Computed values

Crystal, Symmetry, Method, Theoretical band gap [eV]
Ba₂Sr₂Fe₄O₁₁, "Cmmm, #65", HSE, 0.00
Sr₂Ir₃ZnSi₄, "P4̄m2, #115", r²SCAN, 0.00
Na₂CeAcSe₄, "P2/m, #10", HSE, 2.94
BaCa₂MnSe₄, "Cmcm, #63", HSE, 2.54
K₂AcUS₄, "P2/m, #10", HSE, 1.02
Ba3Pd, Pnma, r²SCAN, 0.00
LuRuO₄, "P2₁/c, #14", r²SCAN, 0.79
GaPSe₃S, "P1, #1", HSE, 2.40
Cs₂Cu₃NiF₁₀, "P1̄, #2", HSE, 4.26
AlCrTaO₆, "P4₂nm, #102", HSE, 1.69
Cr₄OF₁₁, "P1, #1", HSE, 2.72
Li₂Sn(BO₃)₂, "P3̄, #147", HSE, 5.73
ZnZr₆N₄, "Cmcm, #63", r²SCAN, 0.00
C₁₂H₁₈MoN₆O₃, "R3̄, #148", HSE, 4.91
Tl₃MnIn₃Br₈, "R3̄m, #166", HSE, 2.36
Ca2Rh4ZnSn3, P-4m2, r²SCAN, 0.00